compound; system; method; Re–O(oxido) bond length [Å]
aqueous [ReO4]⁻ ion; tetrahedral, S = 0; B3LYP-D4/C-PCM with no outer waters; 1.738